Simulation summary

When NaCo3O6 [Cmcm, #63] is calculated with r2SCAN+U, the magnetic moment per atom is 0.0 μB/atom.
We ran DFT-r2SCAN on Y2RhTl8 [P4/mmm, #123] and found that its magnetic moment per atom is 0.0 μB/atom.
We ran r2SCAN+rVV10 on CsSnSbSe3 [Cm, #8] and found that its magnetic moment per atom is 0.0 μB/atom.
We ran DFT-r2SCAN on MgCu4In [F-43m, #216] and found that its magnetic moment per atom is 0.0 μB/atom.
When La3Fe2Re2O12 [P1, #1] is calculated with DFT-r2SCAN (remark: the magnetic order is undecided), the magnetic moment per atom is 0.3 μB/atom.
We ran DFT-r2SCAN on Gd2Th5O13 [P1, #1] and found that its magnetic moment per atom is 0.0 μB/atom.
When LiCrGe2O6 [R3, #146] is calculated with DFT-r2SCAN, the magnetic moment per atom is 0.0 μB/atom.
When smithsonite (ZnCO3) [R-3c] is calculated with DFT-r2SCAN, the magnetic moment per atom is 0.0 μB/atom.